crystal, symmetry, system, functional, remark, result
V2Pd(100) slab, P4/nmm, 7.4-Å-thick slab, r2SCAN, doubtful, magnetic moment 0.51 μB per atom
Ta5Cu4Ge4, P-1, "neutral Ta-on-Cu antisite defect, calculated in a cell of 26 atoms", r2SCAN, -, mean outward shift of the defect site's first shell of neighbours 0.040 Å; largest shift of a host atom 0.120 Å
LiNbO3-type MgTiO3, R3c, "W replacing Mg, 1 of 8 replaced", DD-RSH-CAM, doubtful: the result may have an error that comes from the set-up or the analysis, largest spin moment on one atom 1.575 μB
VFeSb, P63/mmc, -, PBEsol, -, density of states within about 0.2 eV of the Fermi level 1.389 states/eV per atom; spin polarisation near the Fermi level 12.39 %; largest spin moment on one atom 0.330 μB
Mg2VO4, Fd-3m, "Zr replacing vanadium, 1 of 4 replaced", HSE06, -, net spin moment of the cell 3 μB; largest spin moment on one atom 0.958 μB
SrCa2Au, P4mm, -, PBEsol, -, density of states within about 0.2 eV of the Fermi level 0.887 states/eV per atom; mean Fermi velocity 3.465 10⁵ m/s; shear modulus (Hill average) 12.76 GPa; Young's modulus (Hill average) 32.90 GPa; elastic constant C11 51.11 GPa; elastic constant C12 14.37 GPa
Mg11CrSi12O36, Imm2, -, r2SCAN+rVV10, -, largest spin moment on one atom 3.303 μB
Nb2Ir2In, P4/mbm, -, PET-OMat-S (machine-learned potential), -, shear modulus (Hill average) 56.79 GPa; Young's modulus (Hill average) 155.2 GPa; elastic constant C11 233.1 GPa; elastic constant C12 189.2 GPa; elastic constant C13 141.1 GPa; elastic constant C33 344.4 GPa
HfNb4N5, I4/m, -, r2SCAN, -, lattice constant a 7.094 Å; lattice constant c 4.370 Å
Rh2AgSe4, I41/amd, "neutral Rh-on-Ag antisite defect, calculated in a cell of 28 atoms", PBEsol, -, density of states within about 0.4 eV of the Fermi level 0.499 states/eV per atom
KAlSeS, C2, -, HSE06, -, volume 29.4 Å³ per atom
IrF3(11-20) slab, R-3c, 12.4-Å-thick slab, r2SCAN, -, surface energy 1.41 J/m²
VPtSe4, C2/m, "nanosheet, 2L", HSE06+D3(BJ), -, magnetic moment 0.17 μB per atom
Mg3Zn4O7, R3, "neutral missing Mg atom, calculated in a cell of 28 atoms", mTASK, -, net spin moment of the cell 2 μB; largest spin moment on one atom 0.330 μB
ordered Hf0.5Zr0.5S1.25Se0.75, P3m1, -, revM06, -, calculated widest gap near the Fermi level 2.923 eV; calculated gap between filled and empty levels 2.923 eV
PtPd4Ni4, I4/mmm, "neutral interstitial O, calculated in a cell of 27 atoms", HSE06, "doubtful: the run may have ended in a false, metastable or unconverged electronic or spin state", density of states within about 0.4 eV of the Fermi level 0.298 states/eV per atom; spin polarisation near the Fermi level -37.64 %; net spin moment of the cell 17.77 μB; largest spin moment on one atom 1.390 μB